Computed values

compound; symmetry; theory; result
AuClI2Rb4; P2/m, #10; r2SCAN+rVV10 shifted to the HSE06 gap; "long-wavelength refractive index 1.78; ε∞ 3.18; real refractive index (589 nm) 1.85; long-wavelength Δn 0.011; birefringence at 589 nm 0.015; Abbe number (νd) 16"
NaRbSbTl; R3m, #160; r2SCAN+rVV10 shifted to the HSE06 gap; "long-wavelength refractive index 3.23; ε∞ 10.4; real refractive index (589 nm) 4.07; long-wavelength Δn 0.421; birefringence at 589 nm 1.859; direct absorption onset at α = 1 μm⁻¹ 1.36 eV"
CdF6Pd; R-3, #148; r2SCAN; "average Bader charge of Cd 1.58 e; average Bader charge of Pd 1.92 e; average Bader charge of F -0.58 e"
NNi3Pt; Pm-3m, #221; r2SCAN + SOC; total spin magnetisation (μ₀M_spin) 0.34 T
SbYZr; P4/nmm, #129; r2SCAN+rVV10; formation energy per atom -0.97 eV atom⁻¹
B2Ir3Sm; P6/mmm, #191; r2SCAN; formation energy per atom -0.74 eV atom⁻¹
Al2NiSe4; R-3m, #166; r2SCAN+rVV10; cell volume per atom 22.5 Å3/atom
Sr3Ga2SbO9; P-3m1; r2SCAN; "intraband plasma frequency 1.44 eV; Fermi-surface rms average of vF 2.14 ×10⁵ m/s; resistivity–mean free path product (ρλ) 52.2 ×10⁻¹⁶ Ω m²; ωp,min 0.35 eV; largest intraband plasma frequency 1.74 eV; ρλ product along the best axis 35.6 ×10⁻¹⁶ Ω m²"
GaPdSc2; P4/mmm, #123; r2SCAN; "CIELAB lightness L* 72; a* value 0.00; color parameter b* 6; CIE 1976 a,b chroma 6"
HfK2O4Zn; I-4, #82; r2SCAN; "electron density-of-states effective mass 0.50 m_e; effective density of states in the conduction band at 300 K 8.7e+18 cm⁻³; energy of the next conduction band above the lowest one 2.65 eV; effective mass of holes 3.1 m_e; hole density-of-states effective mass 6.7 m_e; valence-band effective DOS at 300 K 4.4e+20 cm⁻³"
ClHfI5Tl2; I4mm, #107; r2SCAN+rVV10; electron effective mass m* 1.00 m_e
CaMg5Se6; C2/m, #12; r2SCAN; formation energy per atom -1.59 eV atom⁻¹
Ga4La2PtRh3; P-4m2, #115; r2SCAN; formation energy per atom -0.92 eV atom⁻¹
K3Pa2PuSe6; C2/m, #12; r2SCAN+rVV10; "electron density-of-states effective mass 9.6 m_e; effective density of states in the conduction band at 300 K 7.5e+20 cm⁻³; energy difference from the first conduction band to the next with the same spin 0.00 eV; effective mass of holes 2.9 m_e; hole density-of-states effective mass 6.0 m_e; valence-band effective DOS at 300 K 3.7e+20 cm⁻³"
Ir2Pt3Rh4; C2/m, #12; r2SCAN; "C44 178 GPa; C55 163 GPa; C66 174 GPa; C15 3.5 GPa; C25 -1.0 GPa; C35 3.0 GPa"
LaPS; Pnma; r2SCAN; "band gap pressure coefficient 17.5 meV/GPa; theoretical V(dE_g/dV) -1.28 eV; theoretical aV (lowest direct gap) 0.64 eV; bulk modulus under hydrostatic loading 73.2 GPa"
C23H16O; P-1, #2; r2SCAN+rVV10; "C–H nearest-neighbor distance 1.08 angstrom; C–O nearest-neighbor distance 1.22 angstrom; distance between nearest carbon atoms 1.37 angstrom"
Rb3Sc3PaS8; R-3m; r2SCAN+rVV10; electron effective mass m* 0.89 m_e
AgNTiZr2; P4/mmm, #123; r2SCAN; magnetic moment per atom 0.00 μ_B/atom
AgAuCr2Se4; P-6m2, #187; r2SCAN; mean Cr spin magnetic moment including the spin polarization it induces 3 μB
CaRu2GeC; Cmcm; r2SCAN; "number of 2p electrons per carbon atom in filled states 3.1; normalized first moment of the occupied C 2p projected density of states about EF -4.15 eV"
La7O7Se5V; Cmcm, #63; r2SCAN; theoretical minimum vertical gap between the valence and conduction bands 0.84 eV
Mn2Na3Te4; C2/c, #15; r2SCAN+rVV10; "intraband plasma frequency 0.67 eV; Fermi-surface rms average of vF 2.45 ×10⁵ m/s; resistivity–mean free path product (ρλ) 295 ×10⁻¹⁶ Ω m²; ωp,min 0.15 eV; largest intraband plasma frequency 1.11 eV; ρλ product along the best axis 110 ×10⁻¹⁶ Ω m²"
Y2GeSb; Cmcm; r2SCAN+rVV10; "C44 19.4 GPa; C55 86.6 GPa; C66 34.8 GPa"